{"compound": "PbCoO6At", "space_group": "P312", "method": "DFT-r2SCAN", "formation energy [eV per atom]": -0.81}
{"compound": "KRbLiHgF6", "space_group": "F-43m", "method": "DFT-r2SCAN", "formation energy [eV per atom]": -2.37}
{"compound": "YScTa2O8", "space_group": "P2", "method": "SevenNet-0 (machine-learned potential)", "formation energy [eV per atom]": -3.26}
{"compound": "Zn5Au6Mg", "space_group": "Immm", "method": "DFT-HSE06", "remark": "doubtful: it includes the strain energy of another functional's geometry", "formation energy [eV per atom]": -0.31}
{"compound": "Rh4WMg3", "space_group": "I4/mmm", "method": "WC", "remark": "doubtful: it includes the strain energy of another functional's geometry", "formation energy [eV per atom]": -0.43}
{"compound": "ordered Hf4.5Ti1.5Ga2N", "space_group": "I4mm", "method": "DFT-r2SCAN", "formation energy [eV per atom]": -0.64}
{"compound": "In2TeSe", "space_group": "P-6m2", "method": "SCAN+rVV10", "formation energy [eV per atom]": -0.48}
{"compound": "In2GaAsSb2", "space_group": "I-4m2", "method": "MACE-MPA-0 (machine-learned potential)", "formation energy [eV per atom]": -0.16}
{"compound": "Au2Ba3Ge4", "space_group": "C2/m", "method": "r²SCAN+SOC", "remark": "doubtful: it includes the strain energy of another functional's geometry", "formation energy [eV per atom]": -0.73}
{"compound": "FeTlBr3", "space_group": "Pnma", "method": "optPBE-vdW", "remark": "doubtful: it includes the strain energy of another functional's geometry", "formation energy [eV per atom]": -0.87}
{"compound": "SnGeTe3", "space_group": "P-31m", "method": "r²SCAN+rVV10", "formation energy [eV per atom]": -0.16}
{"compound": "AlPt5", "space_group": "Cmmm", "method": "BEEF-vdW", "formation energy [eV per atom]": -0.45}
{"compound": "Mg4Co", "space_group": "Pm-3m", "method": "LAK", "formation energy [eV per atom]": 0.50}
{"compound": "SnPbMg2Te4", "space_group": "P2/m", "method": "DFT-PBEsol", "formation energy [eV per atom]": -0.56}
{"compound": "ScYN2", "space_group": "I41/amd", "method": "DFT-PBEsol", "formation energy [eV per atom]": -1.89}
{"compound": "SnMnFe2N", "space_group": "P4/mmm", "method": "DFT-PBEsol", "remark": "doubtful", "formation energy [eV per atom]": -0.20}
{"compound": "Al3FeLa3Si2", "space_group": "P-62m", "method": "DFT-r2SCAN", "formation energy [eV per atom]": -0.50}
{"compound": "Bi2In6Ni", "space_group": "P-62m", "method": "r²SCAN+rVV10", "formation energy [eV per atom]": -0.01}
{"compound": "ordered Ti2Ga0.5Al0.5N", "space_group": "P-6m2", "method": "r²SCAN+D3(BJ)-ATM+SOC", "remark": "doubtful: it includes the strain energy of another functional's geometry", "formation energy [eV per atom]": -1.34}
{"compound": "Sn2Ga3FeSc3", "space_group": "P-62m", "method": "DFT-PBEsol", "formation energy [eV per atom]": -0.55}
{"compound": "ZrYGe", "space_group": "P4/nmm", "method": "DFT-PBEsol", "formation energy [eV per atom]": -0.78}
{"compound": "Al3AgTi2", "space_group": "Cmmm", "method": "DFT-PBEsol", "formation energy [eV per atom]": -0.36}
{"compound": "ordered BaSr0.75Ca0.25Bi", "space_group": "I-42m", "method": "DFT-r2SCAN", "formation energy [eV per atom]": -0.88}
{"compound": "strontium orthogermanate (Sr2GeO4)", "space_group": "P21/c", "method": "MACE-MPA-0+D3(BJ) (machine-learned potential)", "formation energy [eV per atom]": -2.77}